{"compound": "YH2(111)/CdTe(111)B stack, lattice match 2", "method": "r²SCAN+rVV10 with HSE06 band edges", "remark": "this method failed a lab check: a barrier's change between two metals on one substrate", "n-SBH [eV]": 0.403, "p-SBH [eV]": 0.888}
{"compound": "Cmcm NiB(010) on Fm-3m CaO(100)", "method": "r²SCAN+rVV10 with HSE06 band edges", "remark": "this method failed a lab check: a barrier's change between two metals on one substrate", "n-SBH [eV]": 2.79, "p-SBH [eV]": 2.53}
{"compound": "Pt(100)/CaZrO3(010) stack", "method": "r²SCAN+rVV10 with HSE06 band edges", "remark": "this method failed a lab check: a barrier's change between two metals on one substrate", "n-SBH [eV]": 3.10, "p-SBH [eV]": 2.53}
{"compound": "Lu(10-10)/ferroelectric orthorhombic ZrO2(100) stack", "method": "r²SCAN+rVV10 with HSE06 band edges", "remark": "this method failed a lab check: a barrier's change between two metals on one substrate", "n-SBH [eV]": 0.952, "p-SBH [eV]": 4.55}
{"compound": "AlTi4N3(0001)/cubic GeTe(100) stack", "method": "r²SCAN+rVV10 with HSE06 band edges", "remark": "this method failed a lab check: a barrier's change between two metals on one substrate", "n-SBH [eV]": 0.716, "p-SBH [eV]": -0.435}
{"compound": "TaSi2(10-10)/CaBr2(110) stack", "method": "r²SCAN+rVV10 with HSE06 band edges", "remark": "this method failed a lab check: a barrier's change between two metals on one substrate", "n-SBH [eV]": 1.88, "p-SBH [eV]": 4.01}
{"compound": "IrSi on Ge(111)", "method": "r²SCAN with HSE06 band edges", "n-SBH [eV]": 0.644, "p-SBH [eV]": 0.00861}
{"compound": "Sb on InAlP2(001)", "method": "r²SCAN with HSE06 band edges", "remark": "this method failed a lab check: a barrier's change between two contacts on one III–V crystal; this method failed a lab check: a barrier's change between two nitrides or other such compounds on Si or Ge", "n-SBH [eV]": 1.13, "p-SBH [eV]": 1.10}
{"compound": "Ga on In2AsP(110)", "method": "r²SCAN with HSE06 band edges", "remark": "this method failed a lab check: a barrier's change between two contacts on one III–V crystal; this method failed a lab check: a barrier's change between two nitrides or other such compounds on Si or Ge", "n-SBH [eV]": 0.0531, "p-SBH [eV]": 0.698}
{"compound": "I4/mmm Pt2Si(112) on I4mm BaSrTi2O6(100) [perovskite (110)]", "method": "r²SCAN+rVV10 with HSE06 band edges", "remark": "this method failed a lab check: a barrier's change between two metals on one substrate", "n-SBH [eV]": 0.0507, "p-SBH [eV]": 3.25}
{"compound": "Mo2N(001)/MgTa2O6(100) stack", "method": "r²SCAN+rVV10 with HSE06 band edges", "remark": "this method failed a lab check: a barrier's change between two metals on one substrate", "n-SBH [eV]": 0.647, "p-SBH [eV]": 3.80}
{"compound": "P213 RhSi(100) on P63mc GaN(10-10)", "method": "r²SCAN+rVV10 with HSE06 band edges", "remark": "this method failed a lab check: a barrier's change between two metals on one substrate", "n-SBH [eV]": 1.00, "p-SBH [eV]": 2.20}
{"compound": "Fm-3m NdSb(100) on F-43m AlSb(110)", "method": "r²SCAN+rVV10 with HSE06 band edges", "remark": "this method failed a lab check: a barrier's change between two metals on one substrate; 4f levels left out", "n-SBH [eV]": 0.655, "p-SBH [eV]": 0.899}
{"compound": "NiMnSb(100)/RbH(100) stack", "method": "r²SCAN+rVV10 with HSE06 band edges", "remark": "this method failed a lab check: a barrier's change between two metals on one substrate", "n-SBH [eV]": 1.26, "p-SBH [eV]": 2.64}
{"compound": "TiGa3(001)/TbN(100) stack", "method": "r²SCAN+rVV10 with HSE06 band edges", "remark": "this method failed a lab check: a barrier's change between two metals on one substrate; 4f levels left out", "n-SBH [eV]": -0.346, "p-SBH [eV]": 1.07}
{"compound": "In(001)/1L WSi2N4 contact", "method": "r²SCAN+rVV10 with HSE06 band edges", "remark": "this method failed a lab check: a barrier's change between two contacts, against spectra", "n-SBH [eV]": 0.889, "p-SBH [eV]": 1.81}
{"compound": "MgPd(110)/cubic ZrO2(111) stack", "method": "r²SCAN+rVV10 with HSE06 band edges", "remark": "this method failed a lab check: a barrier's change between two metals on one substrate", "n-SBH [eV]": 0.982, "p-SBH [eV]": 4.01}
{"compound": "TiN(100)/YTaO4(010) stack", "method": "r²SCAN+rVV10 with HSE06 band edges", "remark": "this method failed a lab check: a barrier's change between two metals on one substrate", "n-SBH [eV]": 0.387, "p-SBH [eV]": 5.25}
{"compound": "monolayer HfS2 on Os(10-10)", "method": "r²SCAN+rVV10 with HSE06 band edges", "remark": "the sheet didn't stay whole; this method failed a lab check: a barrier's change between two contacts, against spectra", "n-SBH [eV]": 0.560, "p-SBH [eV]": 1.49}
{"compound": "MoP(10-11)/SnSe(010) (Cmcm) stack", "method": "r²SCAN+rVV10 with HSE06 band edges", "remark": "this method failed a lab check: a barrier's change between two metals on one substrate", "n-SBH [eV]": -0.300, "p-SBH [eV]": 0.790}
{"compound": "a-Hf0.5Ti0.5O1.71N0.19/4H-SiC", "method": "r²SCAN with hybrid band edges", "remark": "a learned potential made the glass; this method failed a lab check: barrier for electrons", "CBO (Hf0.5Ti0.5O1.71N0.19 relative to 4H-SiC) [eV]": -0.273}
{"compound": "PrCd(110)/Ca3VN3(001) stack", "method": "r²SCAN+rVV10 with HSE06 band edges", "remark": "this method failed a lab check: a barrier's change between two metals on one substrate; 4f levels left out", "n-SBH [eV]": 0.496, "p-SBH [eV]": 1.41}
{"compound": "δ-NbN(100)/AlSb(100) stack", "method": "r²SCAN+rVV10 with HSE06 band edges", "remark": "this method failed a lab check: a barrier's change between two metals on one substrate", "n-SBH [eV]": 1.07, "p-SBH [eV]": 0.480}
{"compound": "Ni3S2(21-31)/Nd2O2Te(103) stack", "method": "r²SCAN+rVV10 with HSE06 band edges", "remark": "this method failed a lab check: a barrier's change between two metals on one substrate; 4f levels left out", "n-SBH [eV]": 1.96, "p-SBH [eV]": 0.216}